| compound | case | method | result |
|---|---|---|---|
| tantalum cluster containing 2 atoms, supported on ruthenium(0001) | lowest-energy flat-lying configuration | r²SCAN+rVV10 | r$_{min}$(Ta-Ta) within the cluster 3.14 Å; d$_{min}$ to surface Ru 2.34 Å; total Bader charge of the cluster 1.62 e; m$_s$ of the cluster (Hirshfeld, net) 0.0 μB; cluster/support interaction energy with the isolated cluster kept at its adsorbed geometry (positive for attraction) 14.16 eV |
| a 3-atom Ta cluster on bare α-Al2O3(0001) | lowest flat-lying form | r²SCAN+rVV10 | r$_{min}$(Ta-Ta) within the cluster 2.41 Å; d$_{min}$ to surface O 2.05 Å; m$_s$ of the cluster (Hirshfeld, net) 0.9 μB; cluster/support interaction energy with the isolated cluster kept at its adsorbed geometry (positive for attraction) 7.56 eV |
| adsorbed tantalum cluster of 4 atoms on single-layer WSe$_2$ | lowest-energy flat-lying configuration | r²SCAN+rVV10 | r$_{min}$(Ta-Ta) within the cluster 2.43 Å; d$_{min}$ to surface Se 2.64 Å; total Bader charge of the cluster 0.89 e; m$_s$ of the cluster (Hirshfeld, net) 0.0 μB; cluster/support interaction energy with the isolated cluster kept at its adsorbed geometry (positive for attraction) 3.25 eV |
| adsorbed Ta2 cluster on the basal plane of monolayer 1T-HfS$_2$ | energetically best mounded or standing shape | r²SCAN+rVV10 | r$_{min}$(Ta-Ta) within the cluster 2.37 Å; d$_{min}$ to surface S 2.39 Å; total Bader charge of the cluster 1.11 e; m$_s$ of the cluster (Hirshfeld, net) 1.9 μB; cluster/support interaction energy with the isolated cluster kept at its adsorbed geometry (positive for attraction) 4.38 eV |
| tantalum cluster containing 5 atoms, supported on copper(100) | lowest-energy flat-lying configuration | r²SCAN+rVV10 | r$_{min}$(Ta-Ta) within the cluster 2.50 Å; d$_{min}$ to surface Cu 2.46 Å; total Bader charge of the cluster 1.75 e; m$_s$ of the cluster (Hirshfeld, net) 1.4 μB; cluster/support interaction energy with the isolated cluster kept at its adsorbed geometry (positive for attraction) 14.24 eV |